Computed values

compound & case & functional & remark & estimated residual outward kinetic energy of H after escape, for a recoil energy of 3.254 eV [eV] & estimated residual outward kinetic energy of H after escape, for a recoil energy of 4.695 eV [eV] \\
\hline
(110) surface of tungsten, initially bare, with 7.1 hydrogen atoms added per square nanometer & recoil ejection of H from the surface, outward normal impulse on an outermost hydrogen atom bound to the surface via 3 tungsten neighbors, 0.85 nm² simulation cell at 0 K & r²SCAN molecular dynamics & not checked against measurements & 0.08 & 1.54 \\